Calculated properties

When Zn incorporated on the In sublattice (ZnIn) in Ba5InPt2 in #69 (sublattice concentration 1/4) is calculated with HSE06, the substitutional energy is 0.93 eV.

We ran PET-OMat-S (machine-learned potential) on Si incorporated on the Ge sublattice (SiGe) (site 1 of 2) in Ge2O8TiZr in #3 (sublattice concentration 1/4) and found that its substitutional energy is -2.82 eV.